Ba$_{4}$Mn$_{2}$O$_{7}$ (space group Cmce)
functional: r2SCAN+U and HSE06
highest polar longitudinal frequency: 631 cm-1

V$_{2}$MoSe$_{2}$S$_{4}$ (space group P3m1)
functional: r2SCAN+rVV10
remark: has imaginary modes; may be too low, without LO-TO splitting
highest phonon frequency: 435 cm-1